Calculations on CsKMgPb (Pm, monoclinic) with PBEsol yield a DOS near E_F (about ±0.4 eV) of 0.547 states/eV per atom.

Calculations on the point defect Pb_Mg in MgTi2Sn (P4/mmm, tetragonal) (substituted fraction x = 1/8) with HSE06 yield a DOS near E_F (about ±0.4 eV) of 0.599 states/eV per atom.

Calculations on IrBiO4 (P2_1/c, monoclinic) with r2SCAN+D3(BJ) yield a DOS near E_F (about ±0.4 eV) of 0.530 states/eV per atom.

With r2SCAN+SOC, we obtain for Au substituting for Al in fluorite-type PtAl2 (Fm-3m) (1 in 16) a DOS near E_F (about ±0.4 eV) of 0.376 states/eV per atom.

Calculations on Co3Pt2Cu3 (Pmmm, orthorhombic) with r2SCAN+rVV10 yield a DOS near E_F (about ±0.4 eV) of 0.510 states/eV per atom, a spin polarization near the Fermi level of -53.52 % and a maximum spin magnetic moment on a single atom of 2.131 μB.

Calculations on the point defect As_P[0] in Hf2AsP (P6_3/mmc, hexagonal) (periodic cell with 32 atoms) with HSE06 yield a DOS near E_F (about ±0.4 eV) of 0.204 states/eV per atom.

With PBEsol, we obtain for the point defect Pb_As in Sc5Co2As (Fmmm, orthorhombic) (substituted fraction x = 1/4) a DOS near E_F (about ±0.4 eV) of 1.024 states/eV per atom.

With PBEsol, we obtain for the point defect Sb_Sn in Pd5SnP (P4/mmm, tetragonal) (substituted fraction x = 1/4) a DOS near E_F (about ±0.4 eV) of 0.429 states/eV per atom.